| Formula | Symmetry | System | experimental value | Method | Result |
|---|---|---|---|---|---|
| rutile GeO2 | P42/mnm | -1.5% (001) biaxial strain | - | GGA-PBE | energy relative to the unstrained cell 4.977 meV/atom; mean in-plane stress, positive in tension -5.100 GPa |
| wurtzite BP | - | - | BP (zincblende, F-43m): electron mass 0.67 m_e (300 K) | r²SCAN | electron effective mass 0.34 electron masses |